Simulation summary

At the LDA+SOC level, InSc3Ag2 (space group P4/mmm) shows a density of states within about 0.2 eV of the Fermi level of 0.933 states/eV per atom.